1. TiAg (space group No. 129), lattice parameters set to TiCd values: DFT (r2SCAN) (remark: doubtful) Fermi-surface average of vF 2.475 10⁵ m/s